Simulation summary

| formula | symmetry | method | result |
|---|---|---|---|
| MgCu5Al2 | I41/amd, No. 141 | r2SCAN | small-sphere absorption in water over the 400–700 nm range 17 μm²/μm³; small-sphere absorption in water over the 700–1350 nm range 4.7 μm²/μm³ |
| BiGaRh2S6 | P21/m, No. 11 | r2SCAN | bulk modulus B 60 GPa |
| Mg3Ga2Al | Ibam, No. 72 | r2SCAN | bulk modulus B 56 GPa |
| AuAlS2 | C2/c, No. 15 | r2SCAN | energy above the convex hull 37 meV per atom; cohesive energy (E_coh) 4.05 eV/atom; crystal density 6.31 g/cm3; spin-orbit-corrected formation energy per atom -0.810 eV/atom |
| Nb2AuAl | I4/mmm, No. 139 | r2SCAN | niobium 4d density of states at the Fermi energy per eV per niobium atom 0.94; gold 5d density of states at the Fermi energy per eV per gold atom 0.13; aluminum 3p density of states at the Fermi energy per eV per aluminum atom 0.30 |
| La3RuIn | P63/mmc | r2SCAN | (ρλ)_max (worst transport axis) 44.9 ×10⁻¹⁶ Ω m² |
| Ti10C9 | C2/c | r2SCAN | calculated energy band gap 0.00 eV |
| Zr5Zn2Bi | I4/mcm, No. 140 | r2SCAN | local magnetic moment on Bi -0.05 μB |
| Y3NiPd2In3 | P-62m, No. 189 | r2SCAN | CIELAB lightness L* 77; redness (a*) -4; CIELAB b* 4; CIELAB chroma 6 |
| HfTi2Ni3PdAs4 | Pm, No. 6 | r2SCAN | volume per atom 15.4 Å^3/atom |
| Sc2HfPt9 | P4/mmm, No. 123 | r2SCAN | density of states at the Fermi energy including spin-orbit interaction 0.60 per eV per atom; cohesion energy calculated with SO coupling 6.14 eV/atom |
| C8H8N2O4 | P-1, No. 2 | r²SCAN+rVV10 | energy above the convex hull 344 meV per atom; cohesive energy (E_coh) 4.88 eV/atom; crystal density 1.64 g/cm3 |